Task: estimate the transition-state theory with Eckart tunneling on r2SCAN-D4//ωB97X-D3(BJ) result for the gas-phase reaction Al(CH3)3 + cyclo[NHSiH2NHSiH2] → Al(cyclo[NSiH2NHSiH2])(CH3)2 + CH4 (second reactant: a molecular model of a silazane ring of two Si; surface modeled: silicon nitride) (remark: not checked against measurements; a structure keeps a stray imaginary mode).
Answer: common logarithm of the high-pressure limiting rate coefficient in cm³ molecule⁻¹ s⁻¹ at 100 °C -13.4, common logarithm of the high-pressure limiting rate coefficient in cm³ molecule⁻¹ s⁻¹ at 200 °C -13.7, common logarithm of the high-pressure limiting rate coefficient in cm³ molecule⁻¹ s⁻¹ at 300 °C -13.9 and common logarithm of the high-pressure limiting rate coefficient in cm³ molecule⁻¹ s⁻¹ at 400 °C -13.9

Task: estimate the rev-vdW-DF2 result for SiHI(a) → SiH(a) + I(a) on the (110) face of CsCl-prototype RuSi terminated by both Ru and Si (remark: not checked against measurements).
Answer: reaction energy for separately adsorbed reactants and products -0.25 eV